With r2SCAN+rVV10, we obtain for C6H9CdCl2N3S (space group P-1) a mean Bader charge (Cd) of 1.16 e, a mean Bader charge (C) of 0.29 e, a mean Bader charge (N) of -1.00 e, a mean Bader charge (H) of 0.16 e, a mean Bader charge (S) of -0.01 e and a mean Bader charge (Cl) of -0.67 e.